Computed values

Task: estimate the r2SCAN+D3(BJ) result for a Na(Mg) center in ilmenite magnesium titanate (site fraction 1/8).
Answer: net spin moment of the cell 1 μB and largest spin moment on one atom 0.108 μB

Task: estimate the HSE06 result for the (11-20) surface of MgLaSc2Pd4 (R-3m) (9.1 Å film) (remark: doubtful: it includes the strain energy of another functional's geometry).
Answer: surface energy 1.15 J/m²

Q: What does BLYP give for the ZrVS4 (010) surface (Pc) (t_film = 6.0 Å)?
A: The net magnetic moment is 0.17 μB per atom.

Task: estimate the MVS result for LaIr4Ge6 (I-42m).
Answer: density of states within about 0.4 eV of the Fermi level 0.284 states/eV per atom

Q: What does PET-OMat-S (machine-learned potential) give for HfPtNiZn (I-4m2)?
A: The formation energy is -0.68 eV per atom.

Q: What does MACE-MPA-0 (machine-learned potential) give for an Ir(Y)^{0} center in Y2Ir3Zn (R-3m) (24-site supercell, all Δμ = 0 relative to the elemental phases)?
A: The formation energy is 2.48 eV.

Task: estimate the r2SCAN result for a P(As) center (site 2 of 2) in a sheet of As2S2Se (site fraction 1/8).
Answer: lattice constant a 9.660 Å, lattice constant b 11.65 Å, height between the outermost atoms 3.491 Å, mean distance from the doped site to its 3 nearest neighbours 2.200 Å and change in area per atom -0.360 %

Task: estimate the PET-MAD-S 1.6 (machine-learned potential) result for Y4InSe3 (I4/mmm).
Answer: bulk modulus 73 GPa

Task: estimate the vdW-DF-cx result for the Mg6MnGa2 (10-10) surface (P-62m) (t_film = 20.8 Å) (remark: not the ground state).
Answer: density of states within about 0.2 eV of the Fermi level 0.641 states/eV per atom, spin polarisation near the Fermi level -42.80 % and largest spin moment on one atom 3.465 μB

Q: What does PBEsol give for Ti3GaO (Cmcm)?
A: The density of states within about 0.2 eV of the Fermi level is 0.648 states/eV per atom, the shear modulus (Hill average) is 80.28 GPa, the Young's modulus (Hill average) is 207.2 GPa, the Poisson's ratio (Hill average) is 0.291, the longitudinal speed of sound in a polycrystal is 6.858 km/s and the transverse speed of sound in a polycrystal is 3.726 km/s.

Q: What does r2SCAN give for the NbPtSi (010) surface (Pnma) (t_film = 7.6 Å)?
A: The surface energy is 2.45 J/m².

Task: estimate the HSEsol result for a sheet of PbZnSeTe (P3m1) (1 layer) (remark: doubtful).
Answer: electron affinity 4.31 eV

Q: What does r2SCAN give for a V(S)^{0} center (site 4 of 8) in ordered Cd0.375Hg0.5Zn0.125S (Pm) (32-site supercell, all Δμ = 0 relative to the elemental phases)?
A: The formation energy is 1.60 eV.

Task: estimate the r2SCAN result for the (100) surface of Ti2PtAl3 (Cmmm) (9.5 Å film).
Answer: theoretical band gap 0.00 eV

Q: What does HSE06 give for Hg3Te2Se (Pm) (remark: doubtful: it includes the strain energy of another functional's geometry)?
A: The energy of mixing from HgSe and HgTe in the R3m structure is 8.263 meV/atom.

Task: estimate the r2SCAN result for a (101)-oriented slab of W2Cr (around 12 Å thick, {310} surface in the parent cubic setting, substitutional Mo on the outermost W sites).
Answer: density of states within about 0.2 eV of the Fermi level 0.668 states/eV per atom